wurtzite GaN co-doped with Be (8.33% of cation sites) and Hf (8.33% of cation sites), zero stress, single Ga40Be4Hf4N48 SQS, homogeneous polarization switching via the nonpolar h-BN-like phase / DFT-r2SCAN (remark: the same calculation in r2SCAN+rVV10 missed its lab check; real films switch at far lower fields) / intrinsic coercive field from the path's steepest slope (forward): 29.7 MV/cm / intrinsic coercive field from the path's steepest slope (backward): 29.9 MV/cm
α-quartz silicon dioxide, O-site S (SO), charge state 0, C1 symmetry / DFT-r2SCAN / mean distance from S to 2 Si neighbours (for the defect's S): 2.076 Å / net spin moment: 0 μB
amorphous HfO2 surface carrying 6.7 × 10¹⁴ OH/cm², band of the Hf-Cl stretch of Cl bonded to Hf (mixed with the antisymmetric Hf-O stretch of OH bonded to two Hf; one mode per cell) at the reacting site after the step O-H* + HfCl4 → O-HfCl3* + HCl, 1.2 nm² surface cell / r2SCAN+rVV10 (remark: not checked against measurements; one small patch, and a learned potential made the glass; the product may have lower forms; less sure, as it couples to atoms that were held) / infrared intensity (per cell, field normal to the surface): 21 km/mol
initially bare Nb(110), after adsorbing 1.1 S per nm², 0.92 nm² cell / r2SCAN+rVV10 / mean Bader charge (added S bonded to 4 Nb): -1.09 e / mean S-Nb bond length (added S bonded to 4 Nb): 2.612 Å
wet-etch reaction in which aqueous OH⁻ breaks the Si-Si bond of silicon modeled as a SiH2(SiH3)-SiH3 cluster, 6 added explicit waters, c(etchant) = 1 mol/L, along the associative path / r2SCAN-D4/SMD//B3LYP-D4 (remark: this method missed its lab check; the change with temperature is unreliable) / log10 of the Eyring rate per bond in s⁻¹ (80 °C, 1 mol/L of etchant): 2.3
gaseous CoH(cod), name: (1,5-cyclooctadiene)hydridocobalt / G0W0@ωB97X-D3(BJ)//ωB97X-D3(BJ) (remark: not checked against measurements; a ground state's spin is unsure) / binding energy of occupied level 7 (counted from the highest, with levels of like energy grouped): 8.6 eV / binding energy of occupied level 8 (counted from the highest, with levels of like energy grouped): 8.8 eV / binding energy of occupied level 9 (counted from the highest, with levels of like energy grouped): 9.7 eV / binding energy of occupied level 10 (counted from the highest, with levels of like energy grouped): 10.0 eV / binding energy of occupied level 11 (counted from the highest, with levels of like energy grouped): 10.5 eV / binding energy of occupied level 12 (counted from the highest, with levels of like energy grouped): 10.8 eV
amorphous indium zinc oxide with an atomic In:Zn ratio of 2:1, In atom (bonded to 5 O; 3.84 Å from the defect) at an O vacancy holding one H (charge -1; as H on metal; the missing O was bonded to 3 In; nearest metals In at 1.8 Å, In at 2.0 Å, In at 3.0 Å, In at 3.5 Å and Zn at 3.5 Å) / HSE06 on r2SCAN geometries (remark: such values missed their lab check, which had only other elements; a learned potential made the glass; it may ionize in a larger cell; metals trap two of the electrons, and in HSE06 such forms are almost never as stable as charge +1; includes a lasting rearrangement of the glass) / quadrupole coupling C_Q of ¹¹⁵In: 85 MHz
Pt_Ta substitutional defect in amorphous Ta50Si20N30, averaged over sites / RPBE on r2SCAN geometries (remark: not checked against measurements; a learned potential made the glass; sites were chosen for an easy hop of the host's atom) / binding energy to a neighbouring Ta vacancy (positive if they attract): 0.19 eV
elementary step C2H2* → CHC* + H* on the Si-terminated (210) surface of HfSi (cell with b < c < a) / rev-vdW-DF2 (remark: not checked against measurements) / reaction energy (each species adsorbed separately): 0.55 eV
IGZO [P2/m], Ga-site Re (ReGa), Ga and Zn ordered in rows, charge +2, spin 1, about Cs symmetry, nucleus: Re with 5 O at 1.81 to 2.10 Å, part of the defect and with the most spin / DD-PBE0 on HSE06 geometries / net spin on the atom (in its Voronoi cell): 1.433 electrons
purple gold [Fm-3m], Pt diffusing by the vacancy mechanism, Pt_Al + V_Al start, lowest-energy pair with Pt on the Au site, rich limits from the elemental phases or spontaneous vacancy formation, competing phases ignored / RPBE on r2SCAN geometries (remark: the same calculation in r2SCAN missed its lab check; diffusion in real samples may be far faster) / activation energy of diffusion with equilibrium vacancies (Au-rich): 1.41 eV / activation energy of diffusion with equilibrium vacancies (Al-rich): 2.04 eV
otherwise H-covered GaN(0001), reaction Zn(C2H5)2(g) + NH2* → NH(ZnC2H5)* + C2H6(g) (exchange with a surface group; the two bonds swap partners) at a surface Ga atom, H on three top atoms in four, a neighbouring Ga bears H, 1.05 nm² cell / r2SCAN+rVV10 (remark: the surface rearranged as it relaxed) / zero-point correction to the adsorption energy before reaction: -0.01 eV / zero-point correction to the reaction energy (from the separated reactants to the separated products): -0.04 eV
tungsten carbide [P-6m2], WC structure, strained along the (11-20) normal, in-plane lattice vectors fixed / DFT-r2SCAN / strain energy (at 36% tensile strain): 1416.3 meV/atom
h-BN [P63/mmc], B on N's site next to Mg on B's site, at the measured lattice, charge +2, spin 1/2, about Cs symmetry, nucleus: N with 4 B at 1.53 to 1.62 Å, 1.62 Å from the atom with the most spin / r2SCAN on HSE06 geometries / quadrupole coupling eQVzz/h of ¹⁴N: 1.01 MHz / net spin on the atom (in its Voronoi cell): 0.028 electrons
otherwise clean InN(10-10) surface, reaction SiH3* + H* → SiH2* + H2(g) (elimination from an adsorbed fragment; the group's H leaves with the other site's H) at two bonded surface atoms (In-H and N-SiH3), 1.61 nm² supercell / rev-vdW-DF2//r2SCAN+rVV10 (remark: not checked against measurements; no saddle was found) / activation barrier: 1.87 eV
O vacancy near the o-HfO2(100)/a-SiO2 interface, 5.0 Å into the amorphous SiO2 from interface 1, total charge 0, reaction: Si-Si + H2O → Si-OH + H-Si / HSE06 + transition-state theory with a kT/h prefactor (remark: one path at one site in one model; may include a change elsewhere in the stack; the start differs between HSE06 and r2SCAN; not checked against measurements) / log10 of the zero-point-corrected forward rate per second (at 125 °C): -4.1 / log10 of the zero-point-corrected forward rate per second (at 400 °C): 3.1
Pd(111) + 30.5 F/nm² (adsorbed on the bare surface), reaction HF(g) → F(surface) + 1/2 H2(g), 0.79 nm² supercell / rev-vdW-DF2//r2SCAN+rVV10 (remark: r2SCAN+rVV10 missed its lab check; a rebuilt layer, which a real surface needn't reach; its electronic state is in doubt; r2SCAN+rVV10's magnetism here may be an artefact) / mean reaction energy (from zero up to this coverage): 0.88 eV
alpha-aluminum oxide, Al-site Rh (RhAl), charge -3, spin 1/2, about C1 symmetry, nucleus: Rh with 3 O at 2.05 to 2.12 Å and 1 Al at 2.29 Å, part of the defect and with the most spin / PBEsol on HSE06 geometries (remark: this charge is never the stable one) / net spin on the atom (in its Voronoi cell): 0.777 electrons
baddeleyite (zirconium dioxide), Zr-site Y adjacent to Zr-site Y (YZr–YZr), charge 0, atom: O with 1 O at 1.49 Å, 2 Zr at 2.24 to 2.26 Å and 1 Y at 2.34 Å, 2.3 Å from the defect / r2SCAN ΔSCF (remark: such values missed their lab check) / core-level O 1s binding-energy shift (relative to the same site in the perfect crystal): 2.81 eV / core-level O 1s binding-energy shift (relative to the mean over O's sites in the perfect crystal): 2.58 eV / initial-state part of the O 1s shift (relative to the same site in the perfect crystal): 2.62 eV / final-state (screening) part of the O 1s shift (relative to the same site in the perfect crystal): 0.19 eV
amorphous indium gallium oxide with an atomic In:Ga ratio of 1:1, In atom (bonded to 5 O and 1 H; to 5 O without the defect; 1.99 Å from the defect) at an O vacancy holding one H (charge -1; as H on metal; the missing O was bonded to 1 In and 2 Ga; nearest metals Ga at 1.6 Å, Ga at 1.6 Å, In at 2.3 Å, In at 3.4 Å and Ga at 3.6 Å) / HSE06 on r2SCAN geometries (remark: such values missed their lab check, which had only other elements; a learned potential made the glass; metals trap two of the electrons, and in HSE06 such forms are almost never as stable as charge +1) / quadrupole coupling C_Q of ¹¹⁵In: -289 MHz
rhodium silicide [Pnma], Rh-site In (InRh) / RPBE on r2SCAN geometries (remark: not checked against measurements) / solution energy (against bulk In and bulk Rh): 3.01 eV
amorphous indium zinc oxide with an atomic In:Zn ratio of 5:1, O atom (bonded to 3 In and 1 Zn; 3.20 Å from the defect) at an O vacancy (charge 0; the missing O was bonded to 3 In; nearest metals In at 1.8 Å, In at 1.9 Å, In at 2.4 Å, Zn at 3.0 Å and In at 3.8 Å) / HSE06 on r2SCAN geometries (remark: such values missed their lab check; a learned potential made the glass; the sign means little, as η is near 1) / quadrupole coupling C_Q of ¹⁷O: -1.15 MHz
Os2Al3 [I4/mmm], free-standing [100] nanowire (d = 1.06 nm), Al12Os8 per period, 20 atoms in total / RPBE on rescaled r2SCAN geometries (remark: functionals differ widely on its moments) / density of states at the Fermi level: 0.641 states/(eV atom)
vanadium aluminum carbide [P63/mmc], bound Cl–vacancy pair, with the vacancy on the V site, / r2SCAN+rVV10 on rescaled r2SCAN geometries (remark: not checked against measurements) / log10 of the vacancies per host atom needed to trap half of the Cl (100 °C): -50.2 / log10 of the vacancies per host atom needed to trap half of the Cl (400 °C): -28.4 / log10 of the vacancies per host atom needed to trap half of the Cl (800 °C): -18.3